First-principles data

Rh(111) bonded to polar orthorhombic hafnia-type ZrO2(210) by r2SCAN+rVV10 -> metal–substrate distance 1.83 Å
Ru(0001) bonded to IrO2(101) by r2SCAN+rVV10 -> metal–substrate distance 1.64 Å
Co(0001) bonded to polar orthorhombic hafnia-type HfO2(100) by r2SCAN+rVV10 -> metal–substrate distance 1.53 Å
Pb(001) bonded to ZnO(10−10) by r2SCAN+rVV10 -> metal–substrate distance 2.40 Å
Pd(001) on Hf-ended SrHfO3(101) (orthorhombic perovskite structure) by r2SCAN+rVV10 -> metal–substrate distance 2.10 Å
CuZn(110) bonded to corundum-type Al2O3(0001) by r2SCAN+rVV10 -> metal–substrate distance 2.08 Å
Ca(001) bonded to CaF2(110) by r2SCAN+rVV10 -> metal–substrate distance 2.02 Å
TiN(001) bonded to Al-terminated AlB2(0001) by r2SCAN+rVV10 -> metal–substrate distance 2.05 Å
Re(0001) bonded to Mg-terminated KMgF3(001) by r2SCAN+rVV10 -> metal–substrate distance 2.57 Å
Al(111) on N-ended Ti3AlN(001) (antiperovskite structure) by r2SCAN+rVV10 -> metal–substrate distance 2.06 Å
Ta(110) bonded to NiGe(011) by r2SCAN+rVV10 -> metal–substrate distance 1.90 Å
Rh(001) on LiCl(110) (rock salt structure) by r2SCAN+rVV10 -> metal–substrate distance 2.41 Å
Rh(111) bonded to CaMoO4(001) by r2SCAN+rVV10 -> metal–substrate distance 1.98 Å
Y(0001) bonded to BaF2(110) by r2SCAN+rVV10 -> metal–substrate distance 2.33 Å
Au(111) bonded to Si-terminated La2SiO5(010) by r2SCAN+rVV10 -> metal–substrate distance 2.16 Å
CuAu(101) bonded to Li3PO4(010) by r2SCAN+rVV10 -> metal–substrate distance 2.43 Å
Co(0001) bonded to N-terminated MoN(11−20) by r2SCAN+rVV10 -> metal–substrate distance 0.98 Å
Sn(100) bonded to rutile-type TiO2(110) by r2SCAN+rVV10 -> metal–substrate distance 2.16 Å
Pb(111) bonded to LaInO3(010) by r2SCAN+rVV10 -> metal–substrate distance 2.01 Å
Pt3Sn(111) bonded to SnO2(110) by r2SCAN+rVV10 -> metal–substrate distance 1.91 Å
Au(001) bonded to Al-terminated Nb2AlC(0001) by r2SCAN+rVV10 -> metal–substrate distance 1.80 Å
Cd(0001) bonded to diamond-type C(001) by r2SCAN+rVV10 -> metal–substrate distance 2.12 Å
Ag(111) bonded to Si2N2O(110) by r2SCAN+rVV10 -> metal–substrate distance 1.96 Å
Cu(111) bonded to Li2O(111) by r2SCAN+rVV10 -> metal–substrate distance 2.51 Å